Simulation summary

## I41/amd TiO2 (anatase) as a freestanding (101) slab 6 cation layers thick, 2×1 cell, bare, 1 Al_Ti + 1 H_i per 39 Å² cell, dopants in the second cation layer
r2SCAN+rVV10 results
remark: not checked against measurements
avg. effective CN of Al: 5.9
mean Al–ligand bond length: 1.913 Å
average Bader charge of Al: 2.53 e
shortest aluminum–hydrogen distance: 2.41 Å
average change in bond vectors far from the dopants: 0.02 Å